DFT results

compound	functional	remark	result	experiment
largely disordered Tl/a-HfO₂ interface	r²SCAN	a learned potential made the glass; this method failed its lab check	effective work function 3.816 eV	-
HfO₂(101) [P4₂/nmc]/AgAlTe₂(101) [I4̄2d]	r2SCAN+rVV10 with HSE06 band edges	-	valence offset (film less substrate) -2.97 eV; conduction offset (film less substrate) 1.38 eV	-
CuAlTe₂(110) [I4̄2d]/InGaAs₂(100) [P4̄m2] [zincblende (110)]	r2SCAN+rVV10 with HSE06 band edges	not checked against measurements	valence offset (film less substrate) -0.15 eV; conduction offset (film less substrate) 1.41 eV	-
Fm-3m Rh2P(111) on I4/mmm Bi2O2Se(101)	r2SCAN+rVV10	this method failed a lab check: work of separation	work of separation 1.01 J/m²	-
TiSi₂ deposited on c-BN(001)	r2SCAN with HSE06 band edges	this method failed its lab check	electron barrier 2.93 eV; hole barrier 2.85 eV	-
CdS(110) [F4̄3m]/CuInSe₂(110) [I4̄2d]	r2SCAN+rVV10 with HSE06 band edges	-	valence offset (film less substrate) -1.12 eV; conduction offset (film less substrate) 0.25 eV	the interface of CdS with CuInSe2: valence band offset 0.8 eV (CuInSe2's edge is the higher, film, Cu-poor polycrystalline CuInSe2, chemical-bath CdS, S/Se intermixed interface, photoelectron spectroscopy); the interface of CdS with CuInSe2 (chalcopyrite): conduction band offset 0.7 eV (in size, single crystal, (011) face, 298 K, CdS deposited at room temperature, non-reactive interface, photoelectron spectroscopy)
Pb(111) on LaAlO3(10−10) (rhombohedral perovskite structure)	r2SCAN+rVV10	this method failed a lab check: a work of adhesion's change between two substrates	work of separation 0.52 J/m²; work of adhesion (at most twice the metal's surface energy) 0.52 J/m²; contact angle 83 degrees	-
Ca₅Ge₃ deposited on c-BN(001)	r²SCAN	-	interface energy 2.69 J/m²	-
amorphous GeO2 on monolayer WS2	r²SCAN	a learned potential made the glass; this method failed its lab check	insulator density 3.559 g/cm³; insulator's optical permittivity 2.553	-
Zn(0001)/Ti-terminated Ti₅Si₃(101̄1) interface	r2SCAN+rVV10	this method failed its lab check	work of separation 2.61 J/m²; work of adhesion (at most twice the metal's surface energy) 1.15 J/m²; contact angle 0 degrees	-
CsICl₂(011̄2) [R3̄m]/CaTa₄O₁₁(101̄2) [P6₃22]	r2SCAN+rVV10 with HSE06 band edges	-	valence offset (film less substrate) 0.85 eV; conduction offset (film less substrate) -0.90 eV	-
MgGeN₂(100) [Pna2₁] on a TbAsO₄(110) [I4₁/amd] substrate	r2SCAN+rVV10	-	work of separation 1.72 J/m²; shortest distance across 1.74 Å; interface dipole -1.20 eV	-